| Compound | Symmetry | Theory | Result |
|---|---|---|---|
| Cr6CoRu | Pm-3 | r²SCAN | theoretical density 8.491 g/cm^3; ⟨d_NN⟩ 2.205 Å; average bond length from Ru to its 12 closest atoms 2.563 Å; average bond length from Co to its 12 closest atoms 2.491 Å |
| Cs2MgBr2Cl2 | I4/mmm | HSE06 | theoretical density 3.607 g/cm^3; ⟨d_NN⟩ 2.898 Å; lattice parameter along the a axis 5.191 Å; c-axis length 17.80 Å; mean nearest-neighbor distance d_NN(Cl) 2.595 Å; mean nearest-neighbor distance d_NN(Br) 2.664 Å |
| Ag3TeSe3F | R3m | r²SCAN | theoretical density 5.493 g/cm^3; ⟨d_NN⟩ 2.429 Å; lattice parameter along the a axis 7.919 Å; c-axis length 11.81 Å; average bond length from Se to its 4 closest atoms 2.602 Å |
| SrCa2Ni9 | R-3m | r²SCAN | theoretical density 6.606 g/cm^3; ⟨d_NN⟩ 2.541 Å; lattice parameter along the a axis 5.021 Å; c-axis length 24.04 Å; average bond length from Ca to its 16 closest atoms 3.014 Å; average bond length from Sr to its 16 closest atoms 3.075 Å |